{"formula": "the reaction PF3* → PF2* + F* on Rh(211)", "xc": "r²SCAN+rVV10//rev-vdW-DF2", "remark": "not checked against measurements; the slab's lower magnetic state isn't used", "energy of reaction with all species adsorbed separately [eV]": -0.17}